Calculated properties

Co1 Cu2 in P$\bar{6}$m2, (11$\bar{2}$0)-oriented surface, 3.7-Å-thick slab | HSE06 | magnetic moment 0.72 μB/atom
Mo1 Rh4 Zr5 in P4/mmm | HSE12s | computed band gap 0.00 eV
As1 P1 Sb2 Zn2 in Cc | PET-OMAD-S (machine-learned potential) | formation energy 0.03 eV/atom
Cr2 Mn1, (0001) film, roughly 12 Å in thickness, a {111} face of the cubic parent, outermost chromium substituted with vanadium | PBEsol+DMFT | largest lasting moment of a d shell in the paramagnet 0.690 μB | largest instantaneous moment of a d shell 2.095 μB | mass enhancement of the quasiparticles 1.419